Calculated properties

## freestanding GeO<sub>2</sub> thin film with (001) surfaces and 2 cation layers derived from the orthorhombic α-PbO<sub>2</sub>-type structure (Pbcn), indexed on a 4.3 × 5.3 × 4.8 Å cell, bare
HSE06 on r²SCAN+rVV10 geometries results
remark: not checked against measurements
energy of the parent bulk crystal relative to bulk rutile (P42/mnm): 114.9 meV per cation